1. CuPO2H2 in C2/m, monoclinic: PBE+D3(BJ) density 3.116 g/cm³, mean distance to the nearest neighbour 1.573 Å, lattice constant a 10.19 Å, lattice constant b 5.615 Å, lattice constant c 5.268 Å, β of the conventional cell 114.6 °
2. GeTe in P63/mmc: rev-vdW-DF2 density 6.078 g/cm³, mean distance to the nearest neighbour 3.017 Å, lattice constant a 4.159 Å, lattice constant c 7.303 Å, shortest distance from Ge to another atom 3.017 Å; vs measured: GeTe (rhombohedral, R3m): density 6.19 g/cm³
3. TiHf2Si6 in C222: DFT-PBEsol density 6.963 g/cm³, mean distance to the nearest neighbour 2.606 Å, lattice constant a 4.823 Å, lattice constant b 8.433 Å, lattice constant c 6.725 Å, mean distance from the Hf site to its 10 nearest neighbours 2.751 Å
4. Pb2NbZrO6 in P4/mmm, tetragonal: DFT-PBE density 8.145 g/cm³, mean distance to the nearest neighbour 2.223 Å, lattice constant a 4.136 Å, lattice constant c 8.278 Å, mean distance from the Nb site to its 6 nearest neighbours 2.050 Å